When CH2NH* on Al-terminated NiAl(100) is calculated with RPBE//rev-vdW-DF2 (remark: the same calculation in rev-vdW-DF2 missed its lab check on binding energies), the adsorption free energy in the harmonic approximation at 200 °C and 10 Pa is -0.79 eV, the adsorption free energy in the harmonic approximation at 300 °C and 10 Pa is -0.52 eV and the adsorption free energy in the harmonic approximation at 400 °C and 10 Pa is -0.25 eV. When Al(N(CH3)2)2F adsorbed on the aluminum-terminated (110) face of D0₂₃-type ZrAl3 is calculated with r²SCAN+rVV10//rev-vdW-DF2 (remark: the same calculation in rev-vdW-DF2 missed its lab check on binding energies), the adsorption free energy in the harmonic approximation at 200 °C and 10 Pa is -1.76 eV, the adsorption free energy in the harmonic approximation at 300 °C and 10 Pa is -1.44 eV and the adsorption free energy in the harmonic approximation at 400 °C and 10 Pa is -1.13 eV. We ran r²SCAN+rVV10//rev-vdW-DF2 on N(CH3)3* on Al-terminated Ni2Al3(10-11) (remark: the same calculation in rev-vdW-DF2 missed its lab check on binding energies) and found that its adsorption free energy in the harmonic approximation at 200 °C and 10 Pa is 0.10 eV, its adsorption free energy in the harmonic approximation at 300 °C and 10 Pa is 0.35 eV and its adsorption free energy in the harmonic approximation at 400 °C and 10 Pa is 0.60 eV. We ran rev-vdW-DF2 on cyclo[C(CH3)(SiCl3)CHCHCHCH] in the adsorbed state on the (210) facet of HfSi terminated by silicon (Miller indices for b < c < a) (remark: this method missed its lab check on binding energies) and found that its adsorption free energy in the harmonic approximation at 200 °C and 10 Pa is 0.22 eV, its adsorption free energy in the harmonic approximation at 300 °C and 10 Pa is 0.53 eV and its adsorption free energy in the harmonic approximation at 400 °C and 10 Pa is 0.83 eV. When Al(acac)Cl2 adsorbed on Al/Cu-terminated η2-CuAl(001) (axes b < c < a) (acac: acetylacetonate) is calculated with r²SCAN+rVV10//rev-vdW-DF2 (remark: the same calculation in rev-vdW-DF2 missed its lab check on binding energies), the adsorption free energy in the harmonic approximation at 200 °C and 10 Pa is -0.97 eV, the adsorption free energy in the harmonic approximation at 300 °C and 10 Pa is -0.65 eV and the adsorption free energy in the harmonic approximation at 400 °C and 10 Pa is -0.34 eV. We ran rev-vdW-DF2 on Pt(111) with adsorbed PtF3 (remark: this method missed its lab check on binding energies) and found that its adsorption free energy in the harmonic approximation at 200 °C and 10 Pa is -2.05 eV, its adsorption free energy in the harmonic approximation at 300 °C and 10 Pa is -1.76 eV and its adsorption free energy in the harmonic approximation at 400 °C and 10 Pa is -1.48 eV. We ran r²SCAN+rVV10//rev-vdW-DF2 on adsorbed SiH3CH2CHCH2 on Co/Si-terminated CoSi2(110) (remark: the same calculation in rev-vdW-DF2 missed its lab check on binding energies) and found that its adsorption free energy in the harmonic approximation at 200 °C and 10 Pa is -0.14 eV, its adsorption free energy in the harmonic approximation at 300 °C and 10 Pa is 0.15 eV and its adsorption free energy in the harmonic approximation at 400 °C and 10 Pa is 0.43 eV. We ran RPBE//rev-vdW-DF2 on adsorbed AlH(CH3)2 on Al/Ru-terminated RuAl(110) (remark: the same calculation in rev-vdW-DF2 missed its lab check on binding energies; some starts fell apart, so it may be short-lived) and found that its adsorption free energy in the harmonic approximation at 200 °C and 10 Pa is -0.62 eV, its adsorption free energy in the harmonic approximation at 300 °C and 10 Pa is -0.35 eV and its adsorption free energy in the harmonic approximation at 400 °C and 10 Pa is -0.09 eV.